{"formula": "(11-20) Cd3 S1 Te2 surface", "sg": "No. 156", "case": "thickness t = 6.6 Å", "xc": "DFT-HSE06", "ionization potential [eV]": 5.95}
{"formula": "As1 Ga9 In15 Se11 Te12", "sg": "No. 157", "xc": "r2SCAN+rVV10", "remark": "doubtful: the moment doesn't fit the electron count, so bands are partly filled on this k-mesh", "theoretical gap between filled and empty levels [eV]": 0.000}
{"formula": "Mn6ZnGeN2", "sg": "P4/mmm", "case": "neutral N vacancy, 40-atom cell", "xc": "HSEsol", "net spin moment of the cell [μB]": 90.47, "largest spin moment on one atom [μB]": 3.799}
{"formula": "In2 O7 Si2", "sg": "No. 12", "case": "Mn_In center, 1 out of 6", "xc": "DFT-PBEsol", "net spin moment of the cell [μB]": 4, "largest spin moment on one atom [μB]": 3.373}
{"formula": "FeNiZn2", "sg": "P4/mmm", "xc": "DFT-HSE06", "theoretical band gap [eV]": 0.00}
{"formula": "Cd2 Ge2 Sr1", "sg": "No. 139", "case": "Al_Ge center, 1 out of 10", "xc": "DFT-r2SCAN", "lattice constant a [Å]": 4.565, "lattice constant c [Å]": 11.46, "mean distance from the doped site to its 5 nearest neighbours [Å]": 2.692, "change in volume per atom [%]": -0.168}
{"formula": "(110) Al5 Ta1 Ti4 surface", "sg": "No. 10", "case": "thickness t = 10.3 Å", "xc": "r2SCAN+SOC", "work function [eV]": 3.79}
{"formula": "Al3 As2 Ga3 Sb4", "sg": "No. 6", "case": "neutral Vac_Al center (site 3 of 3), 24-atom simulation cell", "xc": "DFT-r2SCAN", "mean outward shift of the defect site's first shell of neighbours [Å]": -0.194, "largest shift of a host atom [Å]": 0.279}
{"formula": "(10-11) Ag2 Cu2 In1 surface", "sg": "No. 166", "case": "thickness t = 7.5 Å", "xc": "DFT-r2SCAN", "mean distance to the nearest neighbour [Å]": 2.593, "distance between the film's outermost nuclei [Å]": 6.451, "shortest distance between two atoms [Å]": 2.393}
{"formula": "ordered Hg0.5Zn0.5S", "sg": "No. 33", "xc": "r2SCAN+D4+SOC", "hole mass (harmonic mean over directions) [m_e]": 0.378}
{"formula": "WAgCu", "case": "(100) film, about 11 Å thick, with Ru for the outermost Ag", "xc": "DFT-HSE06", "density of states within about 0.2 eV of the Fermi level [states/eV per atom]": 0.472}
{"formula": "(001) Au1 Ba1 Mg2 surface", "sg": "No. 63", "case": "thickness t = 8.4 Å", "xc": "DFT-r2SCAN", "surface energy [J/m²]": 0.68}
{"formula": "HfWTi2O8", "sg": "C2/m", "case": "neutral Li interstitial, 36-atom cell", "xc": "DFT-r2SCAN", "largest spin moment on one atom [μB]": 0.831}
{"formula": "(11-20) Cs1 H1 Se1 surface", "sg": "No. 160", "case": "thickness t = 11.2 Å", "xc": "DFT-HSE06", "ionization potential [eV]": 4.94}
{"formula": "Ag3 Ba2 Mg1 Zn4", "sg": "No. 115", "case": "neutral Ag_i center, 30-atom simulation cell", "xc": "DFT-HSE06", "density of states within about 0.4 eV of the Fermi level [states/eV per atom]": 0.467}
{"formula": "(11-20) ordered Mg0.25Hg0.75Te surface", "sg": "No. 160", "case": "thickness t = 4.6 Å", "xc": "DFT-r2SCAN", "ionization potential [eV]": 5.41}